First-principles data

| Crystal | Symmetry | System | Method | Remark | Substitution energy [eV] |
|---|---|---|---|---|---|
| ditantalum silicide (Ta2Si) | I4/mcm | Sn replacing Si, 1/8 substitution | PET-MAD-S 1.6 (machine-learned potential) | - | 3.06 |
| Zr4NiSn | P4/mcc | Sb substituting for Sn, 1 in 4 | r²SCAN | - | -0.60 |
| fergusonite yttrium niobate | - | vanadium replacing Y, 1/8 substitution | r²SCAN | - | 5.25 |
| As1 Br1 Hg3 S4 | P63mc | In replacing Hg, 1/12 substitution | vdW-DF-C09 | doubtful: it includes the strain energy of another functional's geometry | 0.36 |